Formula & Space group & Case & Functional & c-axis lattice parameter [Å] & Crystallographic density D$_{x}$ [g cm⁻³] & ⟨d$_{NN}$⟩ [Å] & Shortest bond length from As to its first coordination sphere [Å] & Longest As–neighbour distance in the first coordination sphere [Å] & Relative change in the (10$\bar{1}$0) interplanar spacing [%] \\
\hline
In$_{2}$Ga$_{2}$As$_{3}$P & P3m1 & +1% equibiaxial strain in (10$\bar{1}$0) & DFT (PBEsol) & 13.70 & 5.177 & 2.491 & 2.484 & 2.653 & -0.687 \\